crystal	space group	system	functional	remark	result
bare (111)-oriented rhodium surface	-	W atom (in F5W; bonded to 5 F, and to Rh of the surface) of the adsorbed product of the step WF6 → WF5* + F*, coverage 1.01 per nm²	r2SCAN+rVV10	the product may have lower forms	shortest W–F bond length 1.84 angstrom; longest W-F bond distance 1.96 angstrom; tungsten–rhodium bond distance to the surface 2.32 angstrom; height above the topmost non-hydrogen atom of the adsorbate-free surface 2.5 angstrom
Mg_Ga with added H near the a-HfO₂/a-InGaZnO₄ interface	-	3.1 Å into the amorphous InGaZnO4 from interface 1	HISS	one site in one model; involves a charge at which the stack's own anions bond to each other; its depth differs with its charge; the same calculation in HSE06 missed its lab check	thermodynamic charge-state transition energy (+2/0) measured from the valence band top of amorphous InGaZnO₄ 1.98 eV
GaAs (space group F-43m) doped with 3.4×10²⁰ cm⁻³ Hf occupying 1.56% of the Ga sublattice	-	periodic array of neutral dopants, at the undoped r2SCAN lattice	r2SCAN meta-GGA	the same calculation in HSE06 missed its lab check; dopant states pin the Fermi level, so the carrier count is an estimate	relative SOC correction to m_opt for the undoped host with rigid bands at the same electron concentration n 0.0 %
cristobalite-like GeSe2	I-42d	interstitial Mn, with the pure elements as reservoirs	rev-vdW-DF2 with HSE06 band edges	a lower state may be missing; not checked against measurements	energy of defect formation with the Fermi level at the gap centre 0.31 eV; thermodynamically stable charge state at EF = E_VBM + Eg/2 1 e
ferroelectric o-phase (Pca21) ZrO₂ (001) layer between two grounded W (110) contacts	-	8 cation planes thick, bcc W strained to fit the film, abrupt single-domain model, polarization counted from cubic fluorite, with 1/2 O removed and 1/2 F added for each outermost cation at its top interface, polarized toward the top interface	HSE06 band edges on the r2SCAN+rVV10 line-up	this method missed its lab check	electron SBH at the interface on the tail side of the polarization vector 1.98 eV; electron barrier height for polarization directed toward the interface 1.95 eV; hole barrier height for polarization directed away from the interface 3.56 eV; Φp (P pointing toward the interface) 3.60 eV
amorphous In-Ga-Zn oxide (In:Ga:Zn = 2:3:1)	-	O atom (bonded to 3 In and 1 Zn at 2.01 to 2.26 Å), defect-free, quenched sample 3	r2SCAN meta-GGA	such values missed their lab check; a learned potential made the glass	¹⁷O quadrupolar coupling constant C_Q -1.76 MHz; quadrupole asymmetry parameter η 0.78
In-Ga-Zn oxide (amorphous, 1:4:1 metal atomic ratio)	-	O atom (bonded to 1 In, 2 Ga and 1 Zn at 1.91 to 2.16 Å), defect-free, quenched sample 6	r2SCAN meta-GGA	such values missed their lab check; a learned potential made the glass	¹⁷O quadrupolar coupling constant C_Q -1.55 MHz; quadrupole asymmetry parameter η 0.23
amorphous In-Ga oxide (In:Ga = 1:2)	-	In atom (bonded to 6 O at 2.08 to 2.45 Å), defect-free, quenched sample 5	r2SCAN meta-GGA	such values missed their lab check, which had only other elements; a learned potential made the glass	QCC C_Q for In-115 -261 MHz; quadrupole asymmetry parameter η 0.26
monoclinic HfO2(010) between Pt(111) electrodes	-	Pt atom (bonded to 1 H at 1.58 Å and 9 Pt at 2.68 to 3.08 Å; bonded to the added H; in the electrode's outer plane) at H on O's site (1.7 Å into the monoclinic HfO2(010) from the electrode's outer plane) in a stack	r2SCAN meta-GGA	one small model of the interface	platinum net charge from Bader partitioning of the ground-state density -0.03 e
amorphous In-Zn-O with In:Zn = 5:1	-	O atom (bonded to 4 In; 2.25 Å from the defect) at interstitial H (charge +1; as a hydroxyl; nearest metals Zn at 2.5 Å, In at 2.6 Å, In at 2.7 Å, In at 2.9 Å and In at 3.1 Å)	LAK on r2SCAN geometries	such values missed their lab check; a learned potential made the glass	¹⁷O quadrupolar coupling constant C_Q -2.26 MHz
amorphous Si2N2O with 1.7 NH2, 3.4 OH and 3.4 NH per nm²	-	O atom (bonded to N of the surface) of reacted O2 (split into O (on N) and O (on Si)), coverage 0.85 per nm²	PBEsol ΔSCF on r2SCAN+rVV10 geometries	its lab check passed, but had no case like this; one small patch, and a learned potential made the glass; the surface is metastable, as it has a lower form; other products may be lower; less sure, as electrons probably drifted into a level that the hole pulls down	O 1s core-level binding energy (CLBE, from the surface's pre-adsorption vacuum level, aligned to one measured peak) 537.87 eV; O 1s BE shift from the substrate signal 1.52 eV
bare β-Ga2O3(010)	-	surface Ga atom (bonded to 5 O; 1.6 Å below the adsorbate-free surface's top heavy atom) beside reacted SiH(NMe2)3 (split into C4H12N2Si (on Ga and O), H (on Ga) and C2H6N (on Ga)), coverage 0.73 per nm²	HSE06 ΔSCF on r2SCAN+rVV10 geometries	its lab check passed, but had no case like this; the surface is metastable, as it has a lower form; its calibration, in a metal, may not carry over; other products may be lower	Ga 2p3/2 core-level binding energy (CLBE, from the surface's pre-adsorption vacuum level, aligned to one measured peak) 1123.22 eV
stepped Au(100) surface with a single Ti adatom at a close-packed step	-	-	DFT (PBEsol)	the same calculation in r2SCAN+rVV10 missed its lab check on metal adatoms; the adatom is metastable, as it's lower once it enters or rearranges the surface	atomic adsorption energy at the ascending step edge, relative to the free atom (negative if bound) -5.451 eV
aqueous oxidation of the Si-Si bond of SiF3-SiH2PH2 (a cluster model of phosphorus-doped silicon) by peracetic acid	-	3 further explicit waters, etchant at 1 mol/L, multistep oxidation	PBE0-D3(BJ)/SMD//B3LYP-D4	this method missed its lab check	relative Gibbs energy of the pre-reactive complex (25 °C, separated reactants as zero) 30.1 kJ/mol; free energy of TS1 (Si–O formation with H transfer) relative to the isolated reactants at 25 °C 34.1 kJ/mol; G_rel of the intermediate (adduct, 25 °C, separated reactants as reference) 20.4 kJ/mol; free energy of the second TS referenced to infinitely separated reactants (2 Si–O bonds form, Si–Si and O–O break) at 25 °C 33.4 kJ/mol; Gibbs free energy of the product complex relative to the separated reactants at 25 °C -494.3 kJ/mol
Mo(110) with no preadsorbed species	-	band of the antisymmetric C-H stretch of CH3 bonded to Mo and Si (2 modes per cell) at the reacting site before the step Cl* + SiMe3* → SiMe3Cl (earlier: SiMe3Cl dissociates at its bond to Cl), 1.1 nm² cell	DFT (PBEsol)	such values missed their lab check in r2SCAN+rVV10	harmonic vibrational frequency (intensity-weighted average) 3041 cm⁻¹
initially clean TiN(100) with 2.8 Cl atoms added per nm²	-	recoil ejection of TiCl from the surface, kick along the outward normal to the group TiCl as a whole, which has 5 Ti-N bonds to the surface and whose Ti lies 2.31 Å below the highest atom, 0.71 nm² cell at 0 K, one trajectory after a recoil of 8.573 eV	r2SCAN molecular dynamics	-	maximum atomic displacement in the slab as the TiCl clears the surface 0.21 angstrom
adsorbate-free RuAl(110)	-	ordered monolayer of the carboxylic acid C13H26O2 (R-COOH → RCOO* + ½ H2, R = dodecyl), 5.32 molecules per nm², 2 per cell	BEEF-vdW on rev-vdW-DF2 geometries	this kind of calculation missed its lab check; r2SCAN+rVV10's magnetism here may be an artefact; such changes were mostly too negative	work-function modification Δϕ due to the coating -1.29 eV
otherwise hydrogen-terminated Si(001) 2x1 surface	-	reaction In(CH3)3(g) → In(CH3)2* + CH3* (dissociative adsorption) at neighbouring atoms of two dimers in one row (bare Si and bare Si), 2.36 nm² cell	r2SCAN+rVV10	not checked against measurements	E_rxn (product vs. separated reactants) -3.26 eV
hydroxylated α-cristobalite SiO₂(101) with 4.9 single silanols per nm²	-	etch step (*CH2)2(*O)SiF + HF(g) + NH3(g) → (*CH2)(*O)SiF2 + *CH3 + NH3(g) (HF breaking the Si-C back bond, with NH3 as the proton's relay; CH2 in place of two of the site's O neighbours), 1.63 nm² cell	HSE06-D3(BJ)//r2SCAN+rVV10	r2SCAN+rVV10 missed its lab check on barriers; a higher saddle may lie on the way; the saddle covers only a later part of the step; the saddle covers only part of the step	Ea,rev (from the adsorbed products) 1.61 eV
P interstitial in a-Ni₅₀Ta₅₀	-	relaxed from the largest voids, mean over sites	PBEsol on r2SCAN geometries	not checked against measurements; a learned potential made the glass	solution energy referenced to bulk P -1.65 eV; solution energy at the saddle point of the lowest-barrier hop, relative to bulk P -0.47 eV
β-Si3N4	P63/m	Al on Si's site next to Mg on Si's site, charge 0, spin 1/2, about C1 symmetry, nucleus: N with 3 Si at 1.72 to 1.74 Å, 2.75 Å from the atom with the most spin, mean of 2 alike	DD-PBE0 on HSE06 geometries	-	a_iso(¹⁴N) 2.40 MHz; nitrogen-14 anisotropic hyperfine parameter (A∥ − a)/2 1.63 MHz; CQ(¹⁴N) -2.22 MHz; N↑ − N↓ in the atom's Voronoi cell 0.026 electrons
the gas-phase dissociative ionization e⁻ + SnCl3(OSiH3) → SnCl2(OSiH3) + Cl⁺ + 2 e⁻	-	-	CCSD(T)//ωB97X-D3(BJ)	not checked against measurements	thermodynamic energy threshold E_thr at 0 K 16.54 eV
amorphous HfO₂ film on amorphous SiO₂	-	Si atom (bonded to 4 O at 1.61 to 1.67 Å; 2.6 Å from the defect's centre; 0.2 Å into the amorphous HfO2 from the interface) at interstitial H (charge +1; 0.9 Å into the amorphous SiO2 from the interface) in a stack	HSE06 ΔSCF	atoms' shifts narrowly missed their lab check; one small model of the interface; the frozen core made Si's shifts 12% too large in test molecules	Si 2p binding energy shift with respect to the same atom without the defect 0.39 eV
zinc-blende gallium monoarsenide	F4̄3m, cubic	Ga-Zn pair (Ga_As–Zn_Ga), charge 0, spin 1/2, about Cs symmetry, nucleus: Zn with 3 As at 2.39 to 2.40 Å, part of the defect, 3.13 Å from the atom with the most spin	DD-PBE0 on HSE06 geometries	probably depends on the cell's size	eQV_zz/h (⁶⁷Zn) 51.9 MHz; N↑ − N↓ in the atom's Voronoi cell 0.004 electrons